Calculations on Sn4PtSe10 in P-3m1 (+3% axial strain along [11-20] at fixed cross-section) with rev-vdW-DF2 yield a density of states within about 0.4 eV of the Fermi level of 0.178 states/eV per atom, an energy relative to the unstrained cell of 6.897 meV/atom and a uniaxial stress, positive in tension of 2.909 GPa. Calculations on a two-dimensional structure of ZrSnS4 with HSE06@PBE yield an ionization energy of 7.2 eV. With PBE, we obtain for Cd2MnZnSe4 in Cm a hole mass (harmonic mean over directions) of 0.143 m_e and a largest spin moment on one atom of 4.291 μB. Calculations on Nb2CPb in P6_3/mmc with r2SCAN yield a formation energy of -0.4 eV/atom.